Formula; Case; Functional; Remark; Stable defect charge from VBM to CBM of amorphous InGaZnO4 [e]
near-interface Si_Ga with added H in a-SiO2/a-InGaZnO4 (model 2); 4.2 Å from interface 1 on the amorphous InGaZnO4 side; HISS; "one site in one model; shallow levels aren't counted"; 2
O vacancy decorated with 2 H atoms near the amorphous Al2O3/amorphous InGaZnO4 interface; 5.1 Å from interface 2 on the amorphous Al2O3 side; HSE06; "one site in one model; shallow levels aren't counted; the passivant doesn't stay bonded at the defect; includes a wider rearrangement of the stack"; 4